First-principles data

When an atomically thin sheet of 1T-tin diselenide in P-3m1 (3L) is calculated with PBE+D3(BJ), the ionization energy is 5.9 eV.

We ran r2SCAN on a (111) slab of silicon (18.9 Å layer with hydrogen surface passivation) and found that its ionization energy is 4.9 eV.

We ran HSE06 on the (010) surface of AlNbO4 in Pbcn (11.3 Å film) and found that its ionization energy is 7.9 eV.

When a (010) slab of monoclinic Si2CGe in Cm (3.4-Å-thick slab) is calculated with LDA, the ionization energy is 5.0 eV.